Simulation summary

When Pd9InBi2 [P4/mmm] is calculated with r²SCAN, the interband ε_2 at 0.5 eV is 33, the interband ε_2 at 0.75 eV is 37, the interband ε_2 at 1 eV is 49, the interband ε_2 at 1.25 eV is 44, the interband ε_2 at 1.5 eV is 45 and the interband ε_2 at 2 eV is 34.

We ran r²SCAN+U on Li4Co3OF11 [P1] and found that its density of states effective mass for electrons is 12 m₀, its effective conduction band density of states (300 K) is 1.1e+21 per cm³, its spacing of the two lowest conduction bands in the spin channel of the CBM is 0.25 eV, its absolute energy difference between the majority- and minority-spin conduction band edges is 0.59 eV, its valence-band hole effective mass is 19 m₀ and its valence band DOS mass is 11 m₀.

When V5Mo2 [C2/m] is calculated with r²SCAN, the vanadium 3d occupation number per atom is 3.9, the normalized first moment of the occupied V 3d projected density of states about E_F is -1.44 eV, the molybdenum 4d occupation number per atom is 5.5 and the normalized first moment of the occupied Mo 4d projected density of states about E_F is -2.21 eV.

We ran r²SCAN on ordered Mg0.2Zn0.8O [P3m1] and found that its band-gap shift per unit pressure is 9.8 meV/GPa, its computed band gap volume deformation potential is -1.42 eV, its computed a_V (lowest direct gap) is -1.42 eV and its bulk modulus is 145 GPa.

We ran r²SCAN+U on CuTi3Sn2(PO4)6 [P1] and found that its net magnetization is 0.03 μB/atom.

We ran r²SCAN on Fr2B12H12 [Fm-3] and found that its H quadrupolar asymmetry parameter η_Q is 0.04, its H quadrupolar coupling constant C_Q (absolute value) is 0.137 MHz and its highest zero-field quadrupole resonance frequency of the H nuclei is 0.104 MHz.

We ran r²SCAN on Y2NiRhAl [Imm2] and found that its interband ε_2 at 0.5 eV is 53, its interband ε_2 at 0.75 eV is 44, its interband ε_2 at 1 eV is 26, its interband ε_2 at 1.25 eV is 23, its interband ε_2 at 1.5 eV is 21 and its interband ε_2 at 2 eV is 15.

When 193Ir Mössbauer spectroscopy of L12 UIr3 is calculated with r²SCAN, the chemical isomer shift of Ir relative to iridium metal is 0.70 mm/s.

When Li2Tl2PaSe4 [C2/m] is calculated with r²SCAN+rVV10, the effective hole mass along a direction tilted 26° from the normal to the a–b plane is 44 m₀.

We ran r²SCAN on SmCo2Al8 [Pbam] and found that its elastic constant C44 is 91.9 GPa, its elastic constant C55 is 86.1 GPa and its elastic constant C66 is 74.6 GPa.

When FePtCl6·6H2O [P-1] is calculated with r²SCAN+U+rVV10, the iron 3d occupation number per atom is 6.2, the occupied Fe 3d band center relative to the valence band maximum is -3.17 eV, the platinum 5d occupation number per atom is 8.0, the occupied Pt 5d band center relative to the valence band maximum is -4.98 eV, the oxygen 2p occupation number per atom is 5.0 and the occupied O 2p band center relative to the valence band maximum is -6.00 eV.

We ran r²SCAN+rVV10 on C8H16Br2CuN8O2 [P2_1/c] and found that its hole effective density of states (Nv) at room temperature is 1.5e+20 per cm³, its energy separation to the next valence band of the same spin is 0.00 eV and its separation of the valence-band edges of the two spin channels is 0.33 eV.